According to PBE0-D3(BJ), the gas-phase reaction BCl3 + HF → BFCl2 + HCl has a ΔrH(298 K) of -54.4 kJ/mol and a reaction entropy at a temperature of 298 K and a pressure of 1 bar of 11 J/(mol K).

At the r²SCAN level, interstitial O in amorphous In-Ga-Zn oxide (In:Ga:Zn = 1:1:4) (charge -2, as an oxide ion, with O bonded to Zn at 1.97 Å, Zn at 2.00 Å, Zn at 2.05 Å, Zn at 2.11 Å) (remark: a learned potential made the glass) shows a highest harmonic LVM wavenumber of the defect in a rigid host of 502 cm^-1 and an atoms-in-molecules (AIM) charge on that oxygen atom of -1.28 e.

At the ωB97M-V//ωB97X-D3(BJ) level, electron-impact cracking of CF$_3$CHFCHF$_2$ gas to CHF$_2$CHF⁺ + CF$_3$ + 2e⁻ (parent molecule: 1,1,1,2,3,3-hexafluoropropane) shows a thermochemical threshold E$_{th}$(0 K) of 13.24 eV.

At the RPBE on rescaled PBEsol geometries level, cobalt (Fm$\bar{3}$m) (remark: not checked against measurements) shows a bulk ballistic conductance per unit area along [1$\bar{1}$0] at 300 K of 1.59 ×10¹⁵ S/m².

According to PBEsol, tetragonal (P42/nmc) HfO2 with Ca on 3.12% of the cation sites and compensating vacancies on 1.56% of the O sites (clamped to the polar phase's (001) plane at -2% biaxial strain, in its own lowest orientation, one quasi-random Hf31CaO63 cell) (remark: the same calculation in r2SCAN+rVV10 missed its lab check) has a ΔE relative to the polar Pca2_1 film of 51.0 meV per formula unit.

At the HISS level, hydrogen interstitial defect in a-In-Ga-O, In/Ga = 1/5 (Fermi level at the conduction band edge, relative to ½H$_2$) (remark: a learned potential made the glass; not checked against measurements; some of its traps are shallow in r2SCAN, and may ionise in a larger cell) shows a root-mean-square deviation of the formation energy from its site average, charge -1 of 0.34 eV.

At the transition-state theory on rev-vdW-DF2//r2SCAN+rVV10 level, the reaction HfCp(NMe2)3 → Hf(C5H5)(NMe2)2* + NMe2* (HfCp(NMe2)3 = (cyclopentadienyl)tris(dimethylamido)hafnium) at a full inhibitor layer of ethanol (bound by EtOH → C2H5O* + ½ H2; 5.7 per nm²) on bare Ru(0001) (1.57 nm² cell, gas at 10 Pa) (remark: not checked against measurements; an unconfirmed saddle; includes a rearrangement of the surface; the inhibitors move aside, over an unknown barrier; with estimated vibrations) shows a lg(k/s⁻¹) for the reaction starting from the adsorbed state, 250 °C of -8.7.

According to CCSD(T)//PBE0-D3(BJ), the gas-phase reaction SiPh(OMe)3 → Si(OMe)3 + Ph (remark: not checked against measurements) has a bond dissociation enthalpy at 298 K of 450.1 kJ/mol.

According to scalar-relativistic LDA, a pair of neutral Rh and Sb atoms in vacuum (lowest state found, referenced to the free atoms) (remark: not checked against measurements) has a potential energy of interaction with the atoms 1.4 Å apart of 40.62 eV, a potential energy of interaction with the atoms 1.5 Å apart of 23.76 eV, a potential energy of interaction with the atoms 1.6 Å apart of 12.85 eV, a potential energy of interaction with the atoms 1.8 Å apart of 1.421 eV, a potential energy of interaction with the atoms 2 Å apart of -2.905 eV and a potential energy of interaction with the atoms 2.2 Å apart of -4.120 eV.

According to r2SCAN+rVV10, tris(tert-butoxy)(hydroxy)silane adsorbed on bare W(110) slab (supercell area of 1.13 nm²) (remark: crowded by its periodic images; the adsorbed molecule has a nearly broken bond) has a Δμ$_z$ of the cell on adsorption, with z along the outward normal and positive meaning positive end outward of 1.24 e Å, a Φ(with adsorbate) − Φ(without adsorbate) of -1.99 eV, a ZPE correction to the adsorption energy of -0.10 eV and an entropy of adsorption in the harmonic approximation at 250 °C and 1 bar of -249 J/(mol K).

At the r²SCAN level, an In atom (bonded to 4 O and 1 H; to 5 O without the defect; 1.84 Å from the defect) at an O vacancy holding two H (charge 0; as two H on metals; the missing O was bonded to 2 In and 1 Zn; nearest metals In at 2.1 Å, In at 2.5 Å, Zn at 2.5 Å, Zn at 2.6 Å and Zn at 3.7 Å) in amorphous InGaZnO$_4$ with a low mass density of 4.75 g cm⁻³ (remark: not checked against measurements; a learned potential made the glass; with the core hole its sign may differ) shows an In 1s binding energy shift in the initial-state approximation, relative to the In mean in the pristine film of 0.10 eV and an In 1s binding energy shift without final-state effects, relative to the same atom in the absence of the defect of 0.00 eV.

According to r2SCAN with HSE06 band edges, interstitial As in HfZrO4 (Cmmm) (remark: a lower state may be missing; the carriers may be the host's own; a charge may not be stable) has a lower limit of the stable charge states of -5 e.

At the r²SCAN level, an O atom (bonded to 2 In and 1 Ga; to 2 In, 1 Ga and 1 Zn without the defect; 2.61 Å from the defect) at an O vacancy holding one H (charge -1; as H on metal; the missing O was bonded to 2 In, 1 Ga and 1 Zn; nearest metals Zn at 1.8 Å, In at 1.8 Å, Zn at 2.5 Å, In at 2.7 Å and In at 3.5 Å) in amorphous InGaZnO_x (In/Ga/Zn molar ratio 4/1/1) (remark: not checked against measurements; a learned potential made the glass; it may ionize in a larger cell; metals trap two of the electrons, and in HSE06 such forms are almost never as stable as charge +1; without the cell's charged background, about 0.2 eV higher per unit of positive charge; with the core hole its sign may differ) shows an O 1s binding energy shift in the initial-state approximation, relative to the O mean in the pristine film of 0.01 eV and an O 1s binding energy shift without final-state effects, relative to the same atom in the absence of the defect of -0.10 eV.

At the LDA on r2SCAN+rVV10 geometries level, a free-standing (-111) film of 6 cation layers cut from monoclinic (P21/c) Hf0.5Zr0.5O2 (Hf and Zr in alternate planes, bare, doped with 1 Ti for Hf per 44 Å² cell, dopants in the outermost cation layer) (remark: the same calculation in r2SCAN+rVV10 missed its lab check) shows an E$_{segr}$ relative to Ti in the middle of the slab (negative means segregation is preferred) of -0.234 eV per Ti.

According to PBE0-D3(BJ)//ωB97X-D3(BJ), gaseous MoO2ClI (name: chloroiododioxomolybdenum) (remark: not checked against measurements; probably a little low, as the bonds to iodine come out too short) has a VEA of 2.15 eV and an anion vertical detachment energy of 3.10 eV.

According to r²SCAN, Mn migration by the interstitial mechanism in rutile SnO2 (P42/mnm) (path: the lowest for long-range travel along one line, charge +3) (remark: the supercell may bias an open shell's anisotropy; not checked against measurements) has a diffusion barrier at -1.5% volume change under isotropic (hydrostatic) strain of 0.669 eV, a diffusion barrier at +1.5% volume change under isotropic (hydrostatic) strain of 0.603 eV, an activation energy for migration under -2% biaxial strain in the (001) plane of 0.730 eV, an activation energy for migration under +2% biaxial strain in the (001) plane of 0.535 eV, a migration energy at -1% strain under uniaxial stress along [100], most favorable orientation of 0.702 eV and a migration energy at +1% strain under uniaxial stress along [100], most favorable orientation of 0.682 eV.